Computed values

r²SCAN run on MnCo5Tl6 in Cmmm, +1% biaxial strain in the (001) plane (remark: doubtful) finished: volume per atom = 17.8 A^3/atom
PBEsol run on BeMg3S2Se2 in R3m finished: volume per atom = 22.0 A^3/atom
rev-vdW-DF2 run on tetragonal CHN finished: volume per atom = 12.9 A^3/atom
PBEsol run on Lu2S2Te in Immm finished: volume per atom = 27.2 A^3/atom
PBEsol run on Al3Cu4 in I4/mmm, uniaxially strained by +1% along [001] finished: volume per atom = 12.8 A^3/atom
SevenNet-l3i5 (machine-learned potential) run on Sr4Ni3PdIn4 in Pm, (010)-plane biaxial strain: -1% finished: volume per atom = 24.2 A^3/atom
LDA run on CAl4Br6O in R3m finished: volume per atom = 26.8 A^3/atom
PBEsol run on Al2W2O7 in C2/m finished: volume per atom = 10.8 A^3/atom